First-principles data

La2OSe2 (110) surface (space group Cmc2_1), film 4.0 angstroms in thickness / HSE / theoretical band gap: 2.54 eV
L21 FeCo2Si, As incorporated on the Fe sublattice, 1/8 substitution / BEEF-vdW / density of states within about 0.4 eV of the Fermi level: 1.099 states/eV per atom / spin polarisation near the Fermi level: -68.27 % / net spin moment of the cell: 40.49 μB / largest spin moment on one atom: 2.816 μB
ZnCd2S2Te (space group P3m1) / r²SCAN / energy of formation: -0.74 eV per atom
RhCo3As4S4 (space group R3) / DSH (remark: doubtful: the result may have an error that comes from the set-up or the analysis) / onset of strong absorption (10 per μm): 3.182 eV / reflectance at 589 nm: 35.41 % / refractive index at 589 nm: 3.939 / extinction coefficient at 589 nm: 0.000 / refractive index at 193 nm: 2.352 / extinction coefficient at 193 nm: 2.654
ordered Hg0.25Zn0.75Te (space group Pmm2) / r²SCAN / lattice constant a: 4.396 Å / lattice constant b: 8.811 Å / lattice constant c: 6.227 Å
monoclinic HfO2 (space group P21/c) / r2SCAN+D3(BJ) / energy of formation: -3.84 eV per atom [expt.: formation enthalpy = -1144.7 kJ/mol (monoclinic, 298 K)]
Ga2Si2O7 (110) surface (space group C2/m), film 9.7 angstroms in thickness / HSE / theoretical smallest direct gap: 5.143 eV
K2HTiF7 (space group P21/m), Bi substituting for Ti, 1 in 4 / GGA-PBEsol / theoretical widest gap near the Fermi level: 2.798 eV / theoretical gap between filled and empty levels: 0.421 eV